Simulation summary

Within HSE06//r2SCAN+rVV10, the initially bare amorphous InGaZnO₄ surface at an adsorbed HBr coverage of 7.7 nm⁻² (1.16 nm² cell) (remark: a rebuilt layer, which a real surface needn't reach; one patch of a glass that a learned potential made) is found to have a change in the vacuum level from the unmodified surface, with potentials aligned deep in the slab of 0.97 eV.